Calculations on gaseous TaF2(OH) (name: difluoro(hydroxo)tantalum) with ωB97M-V//ωB97X-D3(BJ) yield a Ta 5d contribution to the orbital from which the electron is removed in vertical ionisation of 57 %, a Ta 6s contribution to the orbital from which the electron is removed in vertical ionisation of 41 % and a root-mean-square orbital radius r_rms of the electron removed by vertical ionization of 1.6 Å.

With ωB97M-V//ωB97X-D3(BJ), we obtain for gaseous TaH2F (name: fluorodihydridotantalum) a Ta 5d contribution to the orbital from which the electron is removed in vertical ionisation of 97 % and a root-mean-square orbital radius r_rms of the electron removed by vertical ionization of 1.3 Å.